DFT results

According to r2SCAN+U, Sr2Pb2CuFeO6 in Pnc2 has a bulk modulus of 84 GPa.
At the r2SCAN meta-GGA level, Hf2Zr3Zn in P4/mmm shows a shear modulus of 41.7 GPa, a Young's modulus of 110 GPa, a Poisson's ratio of 0.32, a density of 8.95 g/cm³, a bulk modulus B of 99.5 GPa and a universal anisotropy index A^U of 1.6.
At the r2SCAN shifted to the HSE06 gap level, CaBiGaO4 in Cmcm shows a lowest photon energy with direct absorption coefficient α_dir ≥ 1 μm⁻¹ of 3.48 eV, a calculated E_onset − Eg of 0.72 eV, a lowest photon energy with direct absorption coefficient α_dir ≥ 10 μm⁻¹ of 3.53 eV, an α at 589 nm (direct transitions only) of 0.00 per μm and an ideal PCE at 0.5 μm absorber thickness (direct transitions only) of 1.1 %.
At the r2SCAN meta-GGA level, In12Ga4Ir2O15 in Pnn2 shows an electron DOS effective mass of 0.22 m_e, a conduction band effective density of states Nc at 300 K of 2.5e+18 per cm³, an energy offset of the second conduction band from the first of 0.29 eV, an effective hole mass of 2.5 m_e, a m*_DOS,h of 5.2 m_e and a Nv at 300 K of 2.9e+20 per cm³.
According to r2SCAN meta-GGA, La8Co3Ru in Cm has a DOS at EF of 0.78 per eV per atom.
According to r2SCAN+rVV10, K2ZnGeTe4 in I-42m has an energy above the convex hull of 0.0 meV/atom, a cohesive energy of the solid of 2.92 eV atom⁻¹, a density of 4.81 g/cm³ and a SOC-corrected formation energy of -0.712 eV atom⁻¹.
According to r2SCAN meta-GGA, Zr2Rh3Cd in P-3m1 has an E_f of -0.76 eV atom⁻¹.
According to r2SCAN meta-GGA, NiCu5Au6 in Immm has a shortest Cu–Au bond length of 2.66 Å and a shortest Ni–Au bond length of 2.67 Å.
According to r2SCAN meta-GGA, Rb3NaCr2O8 in P-3m1 has a splitting of the top two valence bands of 0.00 eV.
At the HSE06 hybrid DFT level, ordered La4Ge2.5Si0.5 in I-4 shows a calculated E_gap of 0.00 eV.
According to r2SCAN+U+rVV10, CoCm7Cl12 in R-3 has a Co spin moment magnitude (with SOC) of 0.89 μB.
At the r2SCAN meta-GGA level, Y3Pd7Ga4 in C2/m shows a bulk modulus of 124 GPa.
According to r2SCAN+U, Ac3WO7 in Cmcm has a mean Bader atomic volume of actinium of 21.6 Å3, a mean Bader atomic volume of tungsten of 10.5 Å3 and a mean Bader atomic volume of oxygen of 15.1 Å3.
According to r2SCAN+rVV10, C26H19N3O6 in C2 has an E_f of -0.22 eV atom⁻¹.
At the r2SCAN meta-GGA level, Sc4NiC2Bi in P-6m2 shows an electronic density of states N(EF) with SO coupling of 0.36 per eV per atom.
At the r2SCAN+rVV10 level, C19H17NO3 in P-1 shows a number of 2p electrons per carbon atom in filled states of 2.7, a VBM-referenced center of mass of the occupied C 2p partial DOS of -5.41 eV, a number of 1s electrons per hydrogen atom in filled states of 0.7, a VBM-referenced center of mass of the occupied H 1s partial DOS of -6.16 eV, a number of 2p electrons per oxygen atom in filled states of 4.5 and a VBM-referenced center of mass of the occupied O 2p partial DOS of -4.55 eV.